DFT results

Q: What does rev-vdW-DF2 give for the reaction TiCpNCl* → TiNCl* + (Cp)* on N/Ti-terminated TiN(100) (remark: DFT didn't follow the whole path)?
A: The titanium-carbon distance in the activated complex (bond being broken) is 3.08 angstrom, the absolute value of the transition-state imaginary frequency, frozen slab is 96 cm⁻¹, the q_Bader(ads) at the TS is -1.01 e and the ZPE correction to Ea,fwd is -0.08 eV.

Task: estimate the rev-vdW-DF2 result for the reaction Ti(N(CH3)2)2(C2H4)Cl* → Ti(N(CH3)2)2Cl* + C2H4* on Al-terminated γ-TiAl(110) (remark: the program warned about an electronic state).
Answer: titanium-carbon distance in the activated complex (bond being broken) 3.99 angstrom, absolute value of the transition-state imaginary frequency, frozen slab 166 cm⁻¹, q_Bader(ads) at the TS -1.93 e and ZPE correction to Ea,fwd -0.07 eV

Task: estimate the rev-vdW-DF2 result for the reaction Ti(C6H6)2* → Ti(C6H6)* + C6H6* on Al-terminated Al3Ti(110) (remark: DFT didn't follow the whole path).
Answer: titanium-carbon distance in the activated complex (bond being broken) 2.88 angstrom, absolute value of the transition-state imaginary frequency, frozen slab 51 cm⁻¹, q_Bader(ads) at the TS 0.47 e and ZPE correction to Ea,fwd 0.00 eV